* substrate-free HfO2 film with a thickness of 6 cation layers, cut parallel to the (100) plane of the polar Pca21 crystal, polar axis ∥ c, uncapped, 1×2 cell, Hf-site Dy doping in the surface cation plane, 2 Dy and 1 O vacancy per 51 Å²: LDA on r2SCAN+rVV10 geometries (remark: not checked against measurements; the doped film is only metastable) solution energy (taking up bixbyite Dy2O3 and giving off monoclinic HfO2) -0.099 eV per Dy, change on doping in the vacuum-level step (face near the dopants minus far face) -1.01 eV